Computed values

At the r2SCAN+rVV10 level, a La dopant on a Ge site (LaGe) in cristobalite-like GeSe2 in I-42d, #122 shows a displacement of the La atom from the lattice site (charge +1) of 2.46 Å.